clean W(110) vs. amorphous HfO$_{2}$ with 6.7 OH/nm², initial uptake of tetrakis(dimethylamido)hafnium after the inhibitor trimethoxy(propyl)silane (100 Pa; a full layer wherever it stays), precursor partial pressure 10 Pa by transition-state theory on optB88-vdW//r2SCAN+rVV10 (no better than guessing on published processes) (remark: r2SCAN+rVV10 missed its lab check on sticking probabilities; first steps on ideal surfaces, not a film's selectivity; one patch of a glass that a learned potential made; the limits are for a further step that takes 1 s or no time; this approach missed its lab check on selectivity) => lower limit of log10 of the uptake-rate ratio W(110)/HfO$_{2}$ at 150 °C -1.4, upper limit of log10 of the uptake rate on W(110) over that on HfO$_{2}$ at 150 °C 8.9